First-principles data

B3LYP-D4/C-PCM with no outer waters run on [Cr(C₃H₂O₄)(OH)(H₂O)₃](aq), octahedral, quartet, ligand bound by 2 carboxyl O; ligand, in any protonation state: malonate finished: highest harmonic wavenumber = 3814 cm-1
B3LYP-D4/C-PCM with no outer waters run on WO₃Cl₂³⁻ ion in water solution, trigonal bipyramid, multiplicity 2 finished: highest harmonic wavenumber = 829 cm-1
B3LYP-D4/C-PCM with no outer waters run on Cu(C₅H₈NO₂)(H₂O)₄⁺ (aq), octahedral, doublet, ligand bound by 1 amine N and 1 carboxyl O; ligand, in any protonation state: L-prolinate finished: highest harmonic wavenumber = 3848 cm-1
B3LYP-D4/C-PCM with no outer waters run on [NbO(C₂H₄NO₂)(C₂H₅NO₂)(OH)₂](aq), distorted octahedral, singlet, ligand bound by 1 amine N and 2 carboxyl O, protonated at amine N; ligand, in any protonation state: glycinate finished: highest harmonic wavenumber = 3797 cm-1
B3LYP-D4/C-PCM with no outer waters run on Ce(SO₃)(H₂O)₇⁺ (aq), capped square antiprismatic, doublet, ligand bound by 2 O; ligand, in any protonation state: sulfite finished: highest harmonic wavenumber = 3840 cm-1
B3LYP-D4/C-PCM with no outer waters run on Co(H₃SiO₄)₂(H₂O)₄⁺ (aq), octahedral, singlet, ligand bound by 2 O, protonated at O ×6; ligand, in any protonation state: silicate finished: highest harmonic wavenumber = 3815 cm-1
B3LYP-D4/C-PCM with no outer waters run on aqueous [Y(C2H6O7P2)(H2O)7]⁺, capped square antiprismatic, singlet, ligand bound by 2 phosphoryl O, protonated at alcohol O and phosphoryl O ×2; ligand, in any protonation state: 1-hydroxyethane-1,1-diphosphonate finished: highest harmonic wavenumber = 3844 cm-1
B3LYP-D4/C-PCM with no outer waters run on aqueous [Hf(C9H6NO)(OH)5]²⁻, pentagonal bipyramidal, singlet, ligand bound by 1 phenolic O and 1 ring N; ligand, in any protonation state: 8-hydroxyquinolinate finished: highest harmonic wavenumber = 3833 cm-1